Crystal & Symmetry & Functional & Cell volume per atom [Å³/atom] \\
\hline
Os$_{3}$Mn$_{6}$Nb & R32 & r²SCAN & 15.4 \\
Rb$_{2}$SiF$_{6}$ & Fm$\bar{3}$m & r2SCAN+rVV10 & 15.9 \\
CrFe$_{2}$NiO$_{6}$ & R3 & r²SCAN & 9.7 \\
AlCo$_{2}$LaO$_{5}$ & Cmcm & r2SCAN+U & 10.9 \\
GaMoB & Cmcm & r²SCAN & 11.6 \\
orthorhombic AlLi$_{3}$F$_{6}$ & - & r2SCAN0 & 9.2 \\
Ge$_{2}$TaSe$_{4}$ & P3m1 & r2SCAN+rVV10 & 22.5 \\
Cr2Ge & I4/mmm & r²SCAN & 15.0 \\